r²SCAN with half a core hole gives an O atom (neighbours Zn at 1.85 Å (which has 3 O), Zn at 1.93 Å (4 O), In at 2.04 Å (4 O); 2.91 Å from the defect) at an O vacancy (charge 0; the missing O was bonded to 1 In and 1 Ga; nearest metals In at 1.6 Å, Ga at 1.6 Å, In at 3.2 Å, Zn at 3.6 Å and Ga at 3.8 Å) in amorphous InGaZnO₄ with a low mass density of 4.75 g cm⁻³ (remark: such values missed their lab check; a learned potential made the glass) an oxygen K-edge absorption threshold shift ΔE relative to the same atom in the absence of the defect of -0.04 eV and an O K-edge XAS spectral centroid relative to that of the same atom in the absence of the defect of -0.14 eV.

HSE06 ΔSCF on r²SCAN+rVV10 geometries predicts that a C atom (in a molecule with no bond to the surface; bonded to H, 2 C and Ru; one of 4 alike) of intact adsorbed tricarbonyl(1,3-cyclohexadiene)ruthenium on amorphous SiO₂ surface at a coverage of 4.1 OH per nm² (adsorbate coverage of 0.69 per nm²) (remark: not checked against measurements; one small patch, and a learned potential made the glass; the surface is metastable, as it has a lower form) has a core-level C 1s binding-energy shift (relative to C bonded to H, 2 C and Ru in gaseous Ru(chd)(CO)3, a mean over 4 such atoms) of -0.76 eV.

rev-vdW-DF2 gives the reaction Al(N(CH3)2)(Me-amd)* → Al(Me-amd)* + N(CH3)2* on Al/Cu-terminated η2-CuAl(001) (axes b < c < a) (Me-amd: N,N'-dimethylacetamidinate) (remark: this method puts whole depositions too far uphill) a ΔE of reaction with adsorbates at infinite separation of 0.38 eV.

PBEsol gives TaC [Fm3̄m, No. 225] (sheared along [110] on (001), cell otherwise free to relax) (remark: past the first instability in r2SCAN) a Cauchy shear stress τ under 21% shear deformation of 33.8 GPa, a Cauchy shear stress τ under 24.5% shear deformation of 36.3 GPa, a Cauchy shear stress τ under 26.6% shear deformation of 36.6 GPa, a Cauchy shear stress τ under 28% shear deformation of 36.5 GPa, a Cauchy shear stress τ under 29.8% shear deformation of 35.9 GPa and a Cauchy shear stress τ under 31.5% shear deformation of 34.7 GPa.

harmonic transition-state theory on r²SCAN+rVV10//rev-vdW-DF2 predicts that the reaction Ir(MeCp)(cod)* → Ir(cyclo[CCH2CH2CHCHCH2CH2CH])(MeCp)* + H* on Ir(111) precovered with 3.7 N per nm² (1.61 nm² cell, cod: 1,5-cyclooctadiene) (remark: the same calculation in rev-vdW-DF2 missed its lab check on clean surfaces' barriers) has a log10 of the forward rate coefficient in s⁻¹ at 200 °C of 8.6, a log10 of the forward rate coefficient in s⁻¹ at 300 °C of 9.4 and a log10 of the forward rate coefficient in s⁻¹ at 400 °C of 10.0.

binary-encounter-Bethe (BEB) theory on G0W0 levels//ωB97X-D3(BJ) predicts that gaseous PCl2(hmds) (name: (bis(trimethylsilyl)amino)dichlorophosphine) (remark: not checked against measurements) has a total cross section for ionization by electron impact at 10 eV of 0.144 Å², a total cross section for ionization by electron impact at 12 eV of 1.25 Å², a total cross section for ionization by electron impact at 15 eV of 5.39 Å², a total cross section for ionization by electron impact at 20 eV of 14.7 Å², a total cross section for ionization by electron impact at 30 eV of 27.4 Å² and a total cross section for ionization by electron impact at 50 eV of 36.9 Å².

rev-vdW-DF2 predicts that the band of the C-C stretch of CH bonded to two C (mixed with the bend of CH bonded to two C and Ru; C-C stretch of CH bonded to two C and Ru; one mode per cell) at the reacting site before the step C5H5* + H* → CpH (earlier: CpH dissociates at a bond to H) on uncovered (0001) face of ruthenium (1.0 nm² per periodic cell) (remark: such values missed their lab check in r2SCAN+rVV10) has a harmonic wavenumber of 1278 cm⁻¹.

r²SCAN+rVV10 gives a surface N atom (bonded to 4 Si; 1.9 Å below the adsorbate-free surface's top heavy atom) beside intact adsorbed acetic acid on clean β-Si₃N₄(101̄0) slab (adsorbate coverage of 0.76 per nm²) (remark: at best metastable, as a reacted form is lower; a bond of the surface opens) a shortest N-Si bond distance of 1.85 Å and a longest N-Si bond distance of 2.01 Å.

r2SCAN predicts that a Zr dopant on a Ga site in GaP (lowest-energy structure taken separately for each charge) (remark: not checked against measurements) has a lowest eigenvalue of the elastic dipole tensor in charge state 0 (positive for lattice expansion) of 5.7 eV, a second-largest principal component of the elastic dipole tensor for charge state 0 (positive if the defect expands the lattice) of 6.9 eV and a largest principal value of the elastic dipole tensor in charge state 0 (positive for lattice expansion) of 8.9 eV.

PBEsol ΔSCF on r²SCAN+rVV10 geometries gives an F atom (in F4P; bonded to P; F-P 1.55 Å; one of 2 alike) of reacted PF5 (split into F4HOP (with OH from the slab, with no bond to the surface) and F (on Al)) on hydroxylated α-Al₂O₃ (0001) facet with bridge-bonded OH at a surface concentration of 15.3/nm² (adsorbate coverage of 0.73 per nm²) (remark: not checked against measurements; other products may be lower) a core-level F 1s binding-energy shift relative to F bonded to P in gaseous PF₅, a mean over 5 such atoms of -2.18 eV.

RPBE gives Ru substituting for Al at the coincidence interface of NiAl(110) with Ta-terminated WC-type TaN(0001) (one solute atom per 1.51 nm², matched at 13:20 surface cells, rotated by 16.1°, TaN strained by 1.5% and -0.6%) (remark: the same calculation in r2SCAN missed its lab check; an idealized interface, with no sites tried inside the TaN; the conductor would break within itself first) a Rice-Wang strengthening energy per solute atom (positive = strengthening, negative = embrittling), solute remaining on the NiAl surface of 1.35 eV.

RPBE//rev-vdW-DF2 predicts that SiH₄* → SiH₃* + H* over Si-terminated NiSi₂(111) in the presence of 5.2 CH₂CHCH₂ per nm² (slab cell with a surface area of 1.15 nm²) (remark: the layer has a lower arrangement that the search missed; the surface itself rearranges; the search may have missed a lower arrangement of the layer) has an apparent activation energy relative to the gas-phase reactant of 2.04 eV.

RPBE at r²SCAN's lattice predicts that a F dopant on a C site next to a Sc dopant on a Si site in 4H-SiC [P6₃mc, No. 186] (4H polytype, charge 0, C1 but nearly Cs symmetry, atom: the defect's F, with 1 Si and 1 Sc as neighbours) has a largest wavenumber from the one-atom partial Hessian (rest of the lattice frozen) of 653 cm⁻¹.

RPBE on rescaled PBEsol geometries gives adsorbed C* on the (110) facet of AlRu [Pm3̄m, No. 221] (C at the step of the unreconstructed (5 4 1̄) vicinal (step line [11̄1], 10.9 Å terraces, 10.3 Å of step per C), neighbours 1 edge Ru, 1 terrace Ru, 1 foot Ru and 1 foot Al) (remark: not checked against measurements) an energy relative to the most stable terrace site of -0.57 eV.

LAK on r²SCAN geometries gives MgZnO2 (Pmc21) with Ce on 12.5% of the Mg sites (2.6×10²¹ cm⁻³) (ordered alloy, periodic array of neutral dopants, at the undoped r2SCAN lattice, no spin-orbit coupling) (remark: not checked against measurements) a magnetic moment per impurity atom of 1.12 Bohr magnetons, a local magnetic moment of Ce of 1.04 Bohr magnetons and a magnetization on the sites adjacent to Ce of -0.03 Bohr magnetons.

r²SCAN+rVV10 predicts that perovskite-phase BaZrO₃ with La occupying 1 of the Ba sites and N occupying 1 of the O sites in 8 formula units (most stable configuration found, fully relaxed, C2 symmetry, pseudocubic a ≤ b ≤ c) (remark: not checked against measurements) has a cell parameter a of 4.172 Å, a lattice parameter b of 4.172 Å, a c-axis lattice constant of 4.207 Å, a volume per formula unit of 73.22 Å3, an average cation–anion–cation bond angle between linked octahedra of 167.6 deg and a maximum absolute deviation of the lattice angles α, β, γ from 90° of 0.1 deg.

r2SCAN predicts that an Al dopant on a Si site in TiSi [Pnma, No. 62] has an Al Bader charge of 0.28 e, a local magnetic moment on Al of 0 Bohr magnetons, a V_rel of 3.9 Å3, a closest Al-Si contact of 2.42 Å and a closest Al-Ti contact of 2.60 Å.

HSE06 on r²SCAN geometries gives a Ga atom (bonded to 4 O; 3.95 Å from the defect) at interstitial H (charge -1; as a hydroxyl; nearest metals Ga at 2.2 Å, Zn at 2.5 Å, Ga at 2.5 Å, Ga at 2.7 Å and Ga at 3.1 Å) in a-GaZnO (Ga:Zn = 5:1) (remark: such values missed their lab check; a learned potential made the glass; metals trap two of the electrons; includes a lasting rearrangement of the glass) a ⁷¹Ga quadrupolar coupling constant C_Q of -21.7 MHz.

RPBE on r²SCAN+rVV10 geometries gives polar o-phase (Pca21) Hf₀.₅Zr₀.₅O₂(001) with RuAl(110) top and bottom contacts shorted together (8 cation planes thick, ordered alloy, CsCl-type RuAl strained to fit the film, abrupt single-domain model, polarization counted from cubic fluorite, with 1/2 F added for each outermost cation at its top interface, at the bottom electrode) (remark: the same calculation in r2SCAN+rVV10 missed its lab check; includes any change in the interface's bonding) a change in electron Schottky barrier height on polarization reversal (P away from minus toward the electrode) of -0.06 eV.

HSE06 gives the Pd interstitial in alpha-TeO₂ [P4₁2₁2, No. 92] (remark: a lower state may be missing; a further charge may be stable; this method missed its lab check) a lowest stable defect charge state of 0.00 e.

optB88-vdW//rev-vdW-DF2 predicts that Cl loss from Ta(CH₃)Cl₂* to give Ta(CH₃)Cl* and Cl* on the N-terminated (101̄1) facet of epsilon-TaN (remark: the same calculation in rev-vdW-DF2 missed its lab check) has an E_TS − E_IS, with the adsorbed reactant as initial state of 0.22 eV.

r2SCAN predicts that ZnTe (F-43m) at 6.25% Al occupancy of the Zn site (1.1×10²¹ Al atoms per cm³) (ordered neutral dopants, r2SCAN+rVV10 lattice parameters of the pristine host, spin-orbit coupling neglected) (remark: not checked against measurements) has a no. of mobile electrons per dopant atom of 1.

LC-ωPBE-D3(BJ)/SMD//B3LYP-D4 predicts that H₂PO₄⁻-mediated Si–N bond breaking in the Si(OH)₂F-NHSiH₃ cluster model of silicon nitride in water (associative pathway, 3 additional explicit waters, etchant concentration 1 mol/L) (remark: this method missed its lab check) has a ΔG(separated reactants → product complex) at 25 °C of -26.7 kJ/mol.

PBE0-D4//rev-vdW-DF2 predicts that solid Ta2(OiPr)8(OMe)2 (crystalline molecular solid, P1̄ symmetry, primitive-cell Z = 1) (remark: the same calculation in rev-vdW-DF2 missed its lab check on differences between like compounds; melting and decomposition are ignored; this method overstates metal-organics' vapor pressures, on average over tenfold; a very soft mode may overstate the entropy and pressure) has a decadic logarithm of the saturation pressure p_sat in Pa at 25 °C of -1.7.

PBEsol predicts that randomly distributed Sn_Al substitutional defects in Al [Fm3̄m, No. 225] (defect-to-lattice-site ratio 5.8:100) has a mass density of 3.18 g cm⁻³ and a (V − V_perfect)/V_perfect at equal number of lattice sites (uncertainty ≥ 0.5 pp) of 3.9 %.

LAK ΔSCF on r²SCAN geometries predicts that a Zn atom (neighbours O at 1.84, 1.85 and 1.96 Å; nearest metal In at 3.03 Å; 2.2 Å from the defect) at an O vacancy (charge +2; the missing O was bonded to 1 Ga and 3 Zn; nearest metals Zn at 2.2 Å, Ga at 2.2 Å, Zn at 2.2 Å, Zn at 2.6 Å and Ga at 3.2 Å) in amorphous phase of In-Ga-Zn-O with 2:1:3 cation stoichiometry (remark: not checked against measurements; a learned potential made the glass; includes a lasting rearrangement of the glass; without the cell's charged background, about 0.2 eV higher per unit of positive charge) has a Zn 2p BE shift vs. mean Zn BE of the defect-free film of 0.49 eV.

r²SCAN+rVV10 gives one triplet O2 molecule in Ta₂O₅ in the amorphous state (at one cell's bottleneck, in a ring of 6 Ta and 6 O atoms, centred 1.22 Å from the nearest atom of the undisturbed glass, closest contact O to O 2.34 Å, at the transition state) (remark: a learned potential made the glass; bonds of the glass change; the search can miss sites where the gas takes an electron or reacts) a harmonic wavenumber ν̃ of the highest-frequency guest mode in a rigid glass matrix of 1480 cm⁻¹, an ω_harm of the guest (2nd highest mode, fixed host) of 310 cm⁻¹, an ω_harm of the guest (3rd highest mode, fixed host) of 300 cm⁻¹, an ω_harm of the guest (4th highest mode, fixed host) of 260 cm⁻¹ and an ω_harm of the guest (5th highest mode, fixed host) of 190 cm⁻¹.

ωB97M-V//ωB97X-D3(BJ) gives the gas-phase dissociation NbCl4(OSiMe3)⁻ → NbCl4 + OSiMe3⁻ (remark: not checked against measurements) a ΔE_diss(0 K) of 4.08 eV.

ωB97M-V/SMD//B3LYP-D4 gives the aqueous cleavage of the Si-Si bond of SiH2(SiH3)-SiH3 (a cluster model of silicon) by HF2⁻ (6 further explicit waters, etchant at 1 mol/L, associative path) (remark: this method missed its lab check; rough, as its top isn't a saddle) an activation free energy at 25 °C (largest rise from the reactants or any earlier minimum) of 111.5 kJ/mol, a common logarithm of the transition-state theory (TST) rate per bond per second in 1 molar etchant at 25 °C of -6.7 and a per-bond log_10(k_TST/L mol⁻¹ s⁻¹) at 25 °C in the dilute limit of -6.7.

TASK on r²SCAN geometries gives N-site-doped GaN (P63mc, [Bi]/([Bi]+[N]) = 6.25%, N_Bi = 2.7×10²¹ cm⁻³) (without spin-orbit coupling, periodic arrangement of neutral dopant atoms, undoped bulk r2SCAN cell dimensions) (remark: the same calculation in HSE06 missed its lab check; other states lie between the host-like edges) a computed shift in bandgap energy from the undoped to the doped crystal (host-like band edges) of 0.008 eV.

r2SCAN gives polar o-ZrO₂ with 6.25% of the cations replaced by Er and 1.56% of the O sites left vacant as compensation ((111) film, 0% biaxial strain, one Zr₃₀Er₂O₆₃ SQS, lowest-barrier unconstrained switching path found, 32 f.u.) (remark: not checked against measurements) an energy barrier for polarization reversal of 28.3 meV per formula unit.

HSE06-D3(BJ)//r²SCAN+rVV10 gives the etch step *InCl + Cl2(g) → *InCl-Cl + Cl (on 1 As), where Cl is shared with In (Cl2 splitting its Cl-Cl bond; once the site has reacted with 1 Cl2) on clean InAs(110) (1.57 nm² slab cell) (remark: not checked against measurements) a reactant adsorption energy before reaction (negative means binding) of -0.42 eV and a reaction energy relative to the separated reactants of -2.30 eV.